Computed values

HSE06 predicts that gallium incorporated on the selenium sublattice (Ga_Se) in monoclinic AuCuSeS₃ (space group P2₁/m, no. 11) (12.5% Ga doping) has a calculated largest eigenvalue gap in the neighborhood of the Fermi level of 0.376 eV, a calculated energy gap between occupied and unoccupied states of 0.376 eV and a highest spin magnetic moment among all atomic sites of 0.150 μ_B.
r²SCAN gives a neutral missing zinc atom (V_Zn) in orthorhombic CdZnSeTe (space group I2₁2₁2₁, no. 24) (32-atom simulation cell) a calculated largest eigenvalue gap in the neighborhood of the Fermi level of 1.184 eV and a calculated energy gap between occupied and unoccupied states of 0.000 eV.
Hartree-Fock gives barium incorporated on the calcium sublattice (Ba_Ca) (site 2 of 3) in monoclinic SrCa₃Hf₄O₁₂ (space group Pm, no. 6) (1/6 substitution) a calculated largest eigenvalue gap in the neighborhood of the Fermi level of 14.52 eV and a calculated energy gap between occupied and unoccupied states of 14.52 eV.
HISS+SOC predicts that a neutral missing tellurium atom (V_Te) in tetragonal Zn₄S₃Te (space group P-4m2, no. 115) (32-atom simulation cell) has a calculated largest eigenvalue gap in the neighborhood of the Fermi level of 2.089 eV and a calculated energy gap between occupied and unoccupied states of 2.089 eV.